Calculated properties

HInO2 (Pmn2_1, orthorhombic), -3% uniaxial strain along [001]
functional: PBEsol
strain energy: 5.165 meV/atom
applied uniaxial stress (σ > 0 for tension): -5.273 GPa

Y2SiGeO7 (Cm, monoclinic), -3% uniaxial strain along [010], other dimensions held
functional: r2SCAN
strain energy: 7.500 meV/atom
applied uniaxial stress (σ > 0 for tension): -5.441 GPa

GeWO5 (Pmma), +1% uniaxial strain along [100]
functional: PBE
strain energy: 0.808 meV/atom
applied uniaxial stress (σ > 0 for tension): 2.514 GPa

Al2NP (R3m, rhombohedral), +1% uniaxial strain along [1-100], other dimensions held
functional: PBEsol
strain energy: 0.634 meV/atom
applied uniaxial stress (σ > 0 for tension): 1.496 GPa

Ga3AlO6 (R3, rhombohedral), -2.4% uniaxial strain along [1-100]
functional: PBEsol
strain energy: 5.594 meV/atom
applied uniaxial stress (σ > 0 for tension): -7.766 GPa

LaYN2 (C2/m, monoclinic), +2.25% shear strain between [010] and [001]
functional: PET-MAD-S 1.6+D3(BJ) (machine-learned potential)
strain energy: 2.432 meV/atom
tangential stress: 2.097 GPa

half-Heusler TiCoSb (F-43m), -1% biaxial strain in the (111) plane
functional: PET-OMAD-S (machine-learned potential)
strain energy: 2.505 meV/atom
mean in-plane stress (negative in compression): -2.504 GPa

hexagonal La2O3 (P-3m1), +2% uniaxial strain along [0001]
functional: SevenNet-l3i5+D3(BJ) (machine-learned potential)
strain energy: 1.788 meV/atom
applied uniaxial stress (σ > 0 for tension): 1.782 GPa